First-principles data

With r2SCAN, we obtain for La3Al2Si4 [C2/m] an average Bader volume per La atom of 23.4 Å³, an average Bader volume per Al atom of 13.0 Å³ and an average Bader volume per Si atom of 26.8 Å³.
Calculations on MnBiO₄ [I4₁/a, tetragonal] with r2SCAN+U yield an average Bader volume per Bi atom of 16.1 Å³, an average Bader volume per Mn atom of 7.3 Å³ and an average Bader volume per O atom of 12.9 Å³.
With r2SCAN+U, we obtain for ScCu₃Ba₂O₆ [P4/mmm, tetragonal] an average Bader volume per Ba atom of 23.4 Å³, an average Bader volume per Cu atom of 13.5 Å³, an average Bader volume per Sc atom of 8.7 Å³ and an average Bader volume per O atom of 12.4 Å³.
Calculations on Bi₂VHf₄ [I4/mcm, tetragonal] with r2SCAN yield an average Bader volume per Hf atom of 18.3 Å³, an average Bader volume per V atom of 18.0 Å³ and an average Bader volume per Bi atom of 37.7 Å³.